{"compound": "monoclinic (P21/c) Hf0.5Zr0.5O2 with Ga on 6.25% of the cation sites and P on 6.25% of the cation sites", "system": "stress-free, one quasi-random Hf14Zr14Ga2P2O64 cell", "method": "r2SCAN+rVV10", "effective coordination number of P": 4.0, "mean bond length of P [Å]": 1.552, "effective coordination number of O": 2.9, "mean bond length of O [Å]": 2.036}